DFT results

compound	symmetry	case	method	remark	result
A15 RhCr3	-	substitutional ruthenium impurity at the rhodium site (RuRh), 1 out of 8	HSE	doubtful: the cells may be in different spin or electronic states, so their differences needn't come from the stated change	ΔE_sub -0.19 eV
MnRh3Zn4	P4/mmm	neutral Rh vacancy (8-fold site), 32-atom cell	r2SCAN+rVV10	-	density of states within about 0.4 eV of the Fermi energy 0.401 states/eV per atom; spin polarization around the Fermi energy -19.30 %; M_tot per cell 16.35 Bohr magnetons; largest local spin magnetic moment μ_spin 3.966 Bohr magnetons
Al8Ge	I4/mmm	substitutional zinc impurity at the aluminum site (ZnAl) (next to 11 Al and 1 Ge), 1 out of 24	PBEsol+D3(BJ)	doubtful: it includes the strain energy of another functional's geometry	ΔE_sub 0.11 eV
TiFe2Rh	F-43m	-	vdW-DF	doubtful: it includes the strain energy of another functional's geometry	heat of formation -0.28 eV/atom
Sn4V6Zr	C2/m	neutral nitrogen interstitial (N(i)), 33-atom cell, chemical potentials of the pure elements	SCAN+rVV10	doubtful: it includes the strain energy of another functional's geometry	E_f -2.56 eV
ThSe2Cl2	C2/m	sheet, 3 layers	HSE06+D3(BJ)	-	m_e* 1.31 m_e
In2Hf6N	Fm-3m	neutral indium monovacancy (VIn), supercell size: 36 atoms	r²SCAN	-	density of states within about 0.4 eV of the Fermi energy 0.821 states/eV per atom
MnTe2	Cmcm	-	PBEsol+DMFT	-	largest screened d-shell local moment in the paramagnetic phase 3.328 Bohr magnetons; largest unscreened (instantaneous) d-shell local moment 3.519 Bohr magnetons
ZnPt3Ca2	R-3m	neutral oxygen interstitial (O(i)), supercell size: 24 atoms	LDA	-	density of states within about 0.4 eV of the Fermi energy 0.356 states/eV per atom
SrYAuSe3	P21/m	(010) surface, 4.1 Å film	HSE	-	IP 5.57 eV
Na2NbVS4	P-6m2	-	PBEsol+DMFT	-	largest screened d-shell local moment in the paramagnetic phase 0.194 Bohr magnetons; largest unscreened (instantaneous) d-shell local moment 1.875 Bohr magnetons
ordered Mg0.6Zn0.4	Immm	-	GGA-PBEsol	-	bulk modulus B_0 51 GPa